Compound; System; Functional; Remark; Result
free pair of neutral copper and tungsten atoms; lowest-energy state found, classical scattering from the repulsive branch, as a function of c.m. collision energy; scalar-relativistic PBE0; not checked against measurements; "diffusion cross section at 100 eV 4.17 Å²; diffusion cross section at 300 eV 2.71 Å²; diffusion cross section at 1000 eV 1.58 Å²; diffusion cross section at 3000 eV 0.894 Å²"
P–P pair (neutral atoms, isolated); lowest-energy state found, classical scattering from the repulsive branch, as a function of c.m. collision energy; scalar-relativistic ωB97M-V; not checked against measurements; "diffusion cross section at 100 eV 3.00 Å²; diffusion cross section at 300 eV 1.60 Å²; diffusion cross section at 1000 eV 0.727 Å²; diffusion cross section at 3000 eV 0.298 Å²"
free pair of neutral zirconium and bismuth atoms; lowest-energy state found, classical scattering from the repulsive branch, as a function of c.m. collision energy; scalar-relativistic CCSD(T); "not checked against measurements; less sure, as one determinant describes the pair poorly"; "diffusion cross section at 100 eV 5.95 Å²; diffusion cross section at 300 eV 3.74 Å²; diffusion cross section at 1000 eV 2.10 Å²; diffusion cross section at 3000 eV 1.16 Å²"
an isolated pair of neutral P and Cs atoms; lowest electronic state found, classical scattering by the repulsive part of the potential, by centre-of-mass energy; scalar-relativistic MP2; not checked against measurements; "diffusion cross section at 100 eV 4.75 Å²; diffusion cross section at 300 eV 2.76 Å²; diffusion cross section at 1000 eV 1.35 Å²"
free pair of neutral chromium and platinum atoms; lowest-energy state found, classical scattering from the repulsive branch, as a function of c.m. collision energy; scalar-relativistic PBE0; not checked against measurements; "diffusion cross section at 100 eV 4.14 Å²; diffusion cross section at 300 eV 2.70 Å²; diffusion cross section at 1000 eV 1.56 Å²; diffusion cross section at 3000 eV 0.860 Å²"
free pair of neutral oxygen and molybdenum atoms; lowest-energy state found, classical scattering from the repulsive branch, as a function of c.m. collision energy; scalar-relativistic Hartree-Fock; not checked against measurements; "diffusion cross section at 100 eV 2.52 Å²; diffusion cross section at 300 eV 1.58 Å²; diffusion cross section at 1000 eV 0.800 Å²; diffusion cross section at 3000 eV 0.360 Å²"
an isolated pair of neutral Ga and Sr atoms; lowest electronic state found, classical scattering by the repulsive part of the potential, by centre-of-mass energy; scalar-relativistic CCSD(T); not checked against measurements; "diffusion cross section at 100 eV 4.34 Å²; diffusion cross section at 300 eV 2.58 Å²; diffusion cross section at 1000 eV 1.41 Å²; diffusion cross section at 3000 eV 0.744 Å²"
free pair of neutral sodium and strontium atoms; lowest-energy state found, classical scattering from the repulsive branch, as a function of c.m. collision energy; scalar-relativistic ωB97M-V; not checked against measurements; "diffusion cross section at 100 eV 3.50 Å²; diffusion cross section at 300 eV 1.90 Å²; diffusion cross section at 1000 eV 0.936 Å²; diffusion cross section at 3000 eV 0.423 Å²"
an isolated pair of neutral S and Zr atoms; lowest electronic state found, classical scattering by the repulsive part of the potential, by centre-of-mass energy; scalar-relativistic r2SCAN; not checked against measurements; "diffusion cross section at 100 eV 3.95 Å²; diffusion cross section at 300 eV 2.38 Å²; diffusion cross section at 1000 eV 1.16 Å²; diffusion cross section at 3000 eV 0.555 Å²"
free pair of neutral copper and krypton atoms; lowest-energy state found, classical scattering from the repulsive branch, as a function of c.m. collision energy; scalar-relativistic ωB97M-V; not checked against measurements; "diffusion cross section at 100 eV 3.79 Å²; diffusion cross section at 300 eV 2.38 Å²; diffusion cross section at 1000 eV 1.35 Å²; diffusion cross section at 3000 eV 0.693 Å²"
free pair of neutral selenium and rhenium atoms; lowest-energy state found, classical scattering from the repulsive branch, as a function of c.m. collision energy; scalar-relativistic LDA; not checked against measurements; "diffusion cross section at 100 eV 4.70 Å²; diffusion cross section at 300 eV 3.07 Å²; diffusion cross section at 1000 eV 1.74 Å²; diffusion cross section at 3000 eV 0.972 Å²"
free pair of neutral calcium and cadmium atoms; lowest-energy state found, classical scattering from the repulsive branch, as a function of c.m. collision energy; scalar-relativistic MP2; not checked against measurements; "diffusion cross section at 100 eV 4.35 Å²; diffusion cross section at 300 eV 2.58 Å²; diffusion cross section at 1000 eV 1.38 Å²; diffusion cross section at 3000 eV 0.693 Å²"
free pair of neutral carbon and silicon atoms; lowest-energy state found, classical scattering from the repulsive branch, as a function of c.m. collision energy; scalar-relativistic r2SCAN; not checked against measurements; "diffusion cross section at 100 eV 1.80 Å²; diffusion cross section at 300 eV 0.897 Å²; diffusion cross section at 1000 eV 0.374 Å²; diffusion cross section at 3000 eV 0.135 Å²"
an isolated pair of neutral N and O atoms; lowest electronic state found, classical scattering by the repulsive part of the potential, by centre-of-mass energy; scalar-relativistic Hartree-Fock; not checked against measurements; "diffusion cross section at 100 eV 1.15 Å²; diffusion cross section at 300 eV 0.660 Å²; diffusion cross section at 1000 eV 0.265 Å²; diffusion cross section at 3000 eV 0.0884 Å²"
free pair of neutral sulfur and chlorine atoms; lowest-energy state found, classical scattering from the repulsive branch, as a function of c.m. collision energy; scalar-relativistic ωB97M-V; not checked against measurements; "diffusion cross section at 100 eV 3.26 Å²; diffusion cross section at 300 eV 1.85 Å²; diffusion cross section at 1000 eV 0.800 Å²; diffusion cross section at 3000 eV 0.342 Å²"
an isolated pair of neutral F and S atoms; lowest electronic state found, classical scattering by the repulsive part of the potential, by centre-of-mass energy; scalar-relativistic ωB97M-V; not checked against measurements; "diffusion cross section at 100 eV 2.05 Å²; diffusion cross section at 300 eV 1.23 Å²; diffusion cross section at 1000 eV 0.526 Å²; diffusion cross section at 3000 eV 0.210 Å²"